First-principles data

Task: estimate the DD-PBE0 on HSE06 geometries result for the O_C–Si_C pair in 4H-SiC (4H polytype, charge +1, spin 1/2, on the hexagonal site of C and the quasi-cubic site of C, about Cs symmetry, nucleus: Si with 4 C at 1.86 to 1.90 Å, 3.1 Å from the atom with the most spin, mean of 2 alike) (remark: this charge is never the stable one; the isotropic part lacks core polarization).
Answer: A_iso(²⁹Si) -16.5 MHz and anisotropic ²⁹Si hyperfine constant b (A∥ = a + 2b) -0.96 MHz

Task: estimate the HSE06 result for S on Si's site next to interstitial H in diamond cubic Si (Fd-3m) (charge 0, spin 1/2, about C3v symmetry, nucleus: Si with 1 S at 2.33 Å and 3 Si at 2.34 to 2.35 Å, with the most spin, mean of 3 alike) (remark: the cell is far too small for this state; the isotropic part lacks core polarization).
Answer: A_iso(²⁹Si) -32.8 MHz and anisotropic ²⁹Si hyperfine constant b (A∥ = a + 2b) -8.08 MHz